Calculated properties

According to r2SCAN, an O–N defect pair (O_i–N_Ge) in Ge (at the experimental lattice parameters, charge state +1) has a Bader charge of one Ge atom 1.4 Å from the defect center of 0.96 e, an average Bader charge of 2 Ge atoms 2.4 Å from the defect center of 0.38 e, a Bader charge of one Ge atom 3.1 Å from the defect center of 0.54 e, a Bader charge of one Ge atom 3.3 Å from the defect center of 0.39 e, an average Bader charge of 4 Ge atoms 3.5 Å from the defect center of 0.00 e and an average Bader charge of 2 Ge atoms 4.0 Å from the defect center of 0.00 e.